formula, case, method, remark, result
α-arsenic tritelluride, Li interstitial (Li_i), r2SCAN+rVV10 with HSE06 band edges + a hydrogenic model with r2SCAN's band mass, "a lower state may be missing; spin-orbit coupling matters here, and is left out; this method missed its lab check", (+1/0) donor level above the valence band 0.76 eV; (+1/0) donor level below the conduction band 0.00 eV
magnesium aluminate spinel, B-for-O substitution (BO), DD-RSH-CAM, the host's gap may be too wide, (+3/+2) triple donor level above the valence band 5.38 eV; (+3/+2) triple donor level below the conduction band 3.86 eV; (0/-1) acceptor level above the valence band 6.85 eV; (0/-1) acceptor level below the conduction band 2.39 eV; (-1/-2) double acceptor level above the valence band 7.63 eV; (-1/-2) double acceptor level below the conduction band 1.60 eV